Simulation summary

GaN in P63mc, Pd migration by the interstitial mechanism, wurtzite, charge 0 by DFT-r2SCAN -> 2D migration barrier in the (0 0 1) plane 0.64 eV, Em (3D, upper bound) 1.46 eV